Within PBEsol, H6Li2O10SSe in P1 ((010) in-plane biaxial strain of -0.8%) is found to have an effective mass of electrons of 0.89 m₀.
A-type La2O3 was studied in LDA (remark: doubtful), where its effective mass of electrons equals 1.30 m₀.
Within r2SCAN, AlInN7Sc5 in Cm is found to have an effective mass of electrons of 0.43 m₀.
ordered Sr0.875Ca0.125TiO3 in Pm-3m ((111) in-plane biaxial strain of +0.5%) was studied in PBE, where its effective mass of electrons equals 0.58 m₀.
A 2D form of ordered In0.5Ga0.5Te was studied in GLLB-SC (remark: doubtful), where its effective mass of electrons equals 0.14 m₀.
In3Ga2AlP6 in C222 was studied in LDA, where its effective mass of electrons equals 0.10 m₀.
ordered PbHf0.5Ti0.5O3 in Fm-3m ((001) in-plane biaxial strain of -1%) was studied in r2SCAN (remark: doubtful), where its effective mass of electrons equals 0.84 m₀.
ordered Sc0.5Al0.5N in R-3m (uniaxial [11-20] strain of +1%) was studied in rSCAN (remark: doubtful), where its effective mass of electrons equals 0.39 m₀.
CaCd2P2 in P-3m1 (pressure: 6 GPa) was studied in r2SCAN (remark: doubtful), where its effective mass of electrons equals 0.24 m₀.
A 2D form of ordered InSe0.75S0.25 (in-plane εxx = εyy = +2.4%) was studied in SCAN, where its effective mass of electrons equals 0.20 m₀.
Within vdW-DF-cx, CaGeH2O4 in I-42d is found to have an effective mass of electrons of 0.43 m₀.
ordered W0.75Mo0.25SeTe in Pmm2 (uniaxial [001] strain of -1%) was studied in PBE+D3(BJ), where its effective mass of electrons equals 0.56 m₀.
AgNbO3 in Pm-3m (fixed NaNbO3 cell) was studied in PBE, where its effective mass of electrons equals 0.39 m₀.
Within rev-vdW-DF2, CsKSnCl6 in F-43m (-1.6% uniaxial strain along [001]) is found to have an effective mass of electrons of 0.46 m₀.
CdI6Pb2 in P3m1 was studied in PBEsol+D3, where its effective mass of electrons equals 0.44 m₀.
Mg3S5SeZn3 in P3m1 (uniaxial [11-20] strain of -0.75%) was studied in r2SCAN, where its effective mass of electrons equals 0.23 m₀.
In the lab, TiO2 (anatase, I41/amd) shows an electron mass of 1 m_e (smallest effective mass, slightly oxygen-deficient). rutile TiO2 in P42/mnm was studied in WC (remark: doubtful), where its effective mass of electrons equals 0.84 m₀.
γ-Li3O4P ((001)-plane biaxial strain: -3%, cell clamped out of plane) was studied in PBEsol, where its effective mass of electrons equals 0.64 m₀.
Within GLLB-SC, AgORb in I4/mmm ((100)-plane biaxial strain: -1.5%, cell clamped out of plane) is found to have an effective mass of electrons of 0.63 m₀.
Within r²SCAN+rVV10, Al2B2O7Sr in R32 is found to have an effective mass of electrons of 0.53 m₀.
O2SZn3 in Imm2 (pressure: 6 GPa) was studied in PBE, where its effective mass of electrons equals 0.14 m₀.
beta-quartz GeO2 (pressure: 12 GPa) was studied in optB88-vdW, where its effective mass of electrons equals 0.41 m₀.
ordered Sc2Ga0.5Al0.5As3 in P3m1 was studied in PBEsol, where its effective mass of electrons equals 0.13 m₀.
As measured, In2O3 (Ia-3) has an electron mass of 0.3 m_e (density-of-states). Within r²SCAN+D3(BJ)-ATM, In2O3 in Pbca is found to have an effective mass of electrons of 0.18 m₀.